DFT results

Q: What does WC give for monoclinic RuFeS$_{4}$ in P2/m?
A: The atomic volume is 14 Å³ per atom.